According to r2SCAN+rVV10, Li<sub>2</sub>Br<sub>3</sub>(ClO<sub>4</sub>) (P2, #3) has a static dielectric constant of 5.6.